Computed values

We ran PBEsol + Landauer transport on P at the Σ27 (115)[1-10] symmetric tilt grain boundary of fcc Cu (substituted for Cu, areal solute concentration 3.01 atoms/nm²) (remark: the same calculation in r2SCAN missed its lab check on pure metals' clean boundaries; may depend on the cell's size; may not be converged; the boundary changed form in its last relaxation) and found that its solute-induced increase in specific grain boundary resistance is 0.221 fΩ m², its resistance–area product (RA) is 0.343 fΩ m², its R̄ is 28.0 % and its ballistic Landauer conductance per unit area is 0.8160 ×10¹⁵ S/m². We ran r²SCAN with HSE06 band edges on Pd in an interstitial position (Pd_i) in zircon-type hafnium orthosilicate (optimal growth conditions for doping, Pd at 0 eV on a chemical-potential scale where the pure element is 0) (remark: a lower state may be missing; an unsure finite-size correction; not checked against measurements) and found that its defect formation energy ΔHD,q (q = +4, EF = EV) is -2.11 eV and its defect formation energy ΔHD,q (q = +3, EF = EV) is -1.52 eV. When the band of the antisymmetric Mo-O stretch of O bonded to Mo and Y (2 modes per cell) at the reacting site after the step O-H* + MoO2Cl2 → O-MoO2Cl* + HCl on hydroxylated bixbyite Y2O3(111), with 3.1 bridging OH per nm² (1.9 nm² cell) is calculated with DFT (PBEsol) (remark: not checked against measurements; the product may have lower forms), the IR band intensity per simulation cell (electric field along the surface normal) is 5.7 km/mol. We ran r²SCAN+rVV10 on SiMe3Cl adsorbed on hydroxylated monoclinic ZrO2(-111), with 2.3 terminal OH, 2.3 bridging OH and 2.3 H2O per nm² (molecular adsorbate, areal density 0.75 nm⁻²) (remark: at best metastable, as a reacted form is lower in r2SCAN+rVV10) and found that its adsorbate charge state from Bader charge analysis (net charge, electron gain negative) is 0.03 e and its VL shift upon adsorption is -0.60 eV. We ran DFT (r2SCAN) on a substitutional In dopant neighboring Li in an interstitial position (In_Ge–Li_i) in germanium-I (at the measured lattice, charge 0, atom: In with 4 Ge at 2.51 to 2.60 Å and 1 Li at 2.59 Å, part of the defect) and found that its ground-state q_Bader(In) is 0.27 e. We ran ωB97M-V//ωB97X-D3(BJ) on the encounter complex for gas-phase conversion of ReCl5 and Zn(C2H5)2 into Re(C2H5)Cl4 and Zn(C2H5)Cl by ligand exchange (spin triplet) (remark: not checked against measurements; strong spin-orbit coupling is left out) and found that its enthalpy relative to the separated reactants at 298 K is -23.8 kJ mol⁻¹. We ran harmonic transition-state theory on optB88-vdW//rev-vdW-DF2 on the reaction Ir(C2H4)2(Cp)* + H* → Ir(C2H4)2* + CpH* on Ir(211) precovered with 5.5 H per nm² (1.82 nm² of surface per periodic cell) (remark: the same calculation in rev-vdW-DF2 missed its lab check on clean surfaces' barriers; an adsorbate's ring lies on the surface, and has nearly left its metal; an earlier saddle may be higher; may be too fast, as any rise to the separated fragments isn't counted) and found that its log10 of the forward rate constant in s⁻¹ at 200 °C, per site at unit coverages is 6.1, its log10 of the forward rate constant in s⁻¹ at 300 °C, per site at unit coverages is 7.3 and its log10 of the forward rate constant in s⁻¹ at 400 °C, per site at unit coverages is 8.2. We ran PBEsol ΔSCF on r²SCAN+rVV10 geometries on a C atom (in C2H6N; bonded to 3 H and N; one of 2 alike) of the adsorbed product of the step W(NtBu)2(NMe2)2 → W(NtBu)2(NMe2)* + NMe2* on clean (100)-oriented TiN surface (surface concentration Γ = 0.86 nm⁻²) (remark: its lab check passed, but had no case like this; the product may have lower forms; the hole is probably overscreened in this small cell) and found that its BE(C 1s) relative to the Fermi edge with single-line experimental calibration is 285.75 eV.